Computed values

1. K2S [#194]: r²SCAN+SOC spin splitting ΔE_VB 0.00 meV, VB spin-splitting coefficient α 0.00 eV Å, conduction band spin-splitting energy 0.00 meV, CB spin-splitting coefficient α 0.00 eV Å
2. LiZrSbS4 [#74]: r²SCAN+SOC spin splitting ΔE_VB 0.00 meV, VB spin-splitting coefficient α 0.00 eV Å, conduction band spin-splitting energy 0.00 meV, CB spin-splitting coefficient α 0.00 eV Å
3. Ac2SeO6 [#225]: r²SCAN+SOC spin splitting ΔE_VB 0.00 meV, VB spin-splitting coefficient α 0.00 eV Å, conduction band spin-splitting energy 0.00 meV, CB spin-splitting coefficient α 0.00 eV Å
4. K2HgGeTe4 [#121]: r²SCAN+SOC spin splitting ΔE_VB 0.00 meV, conduction band spin-splitting energy 7 meV, CB spin-splitting coefficient α 0.34 eV Å
5. AsPS3 [#46]: r²SCAN+SOC spin splitting ΔE_VB 0.00 meV, conduction band spin-splitting energy 28 meV
6. InAlO3 [#62]: r²SCAN+SOC spin splitting ΔE_VB 0.00 meV, VB spin-splitting coefficient α 0.00 eV Å, conduction band spin-splitting energy 0.00 meV, CB spin-splitting coefficient α 0.00 eV Å
7. CsLi2Sb [#59]: r²SCAN+SOC spin splitting ΔE_VB 0.00 meV, VB spin-splitting coefficient α 0.00 eV Å, conduction band spin-splitting energy 0.00 meV, CB spin-splitting coefficient α 0.00 eV Å
8. PaO(PO4) [#15]: r²SCAN+SOC spin splitting ΔE_VB 0.00 meV, VB spin-splitting coefficient α 0.00 eV Å, conduction band spin-splitting energy 0.00 meV, CB spin-splitting coefficient α 0.00 eV Å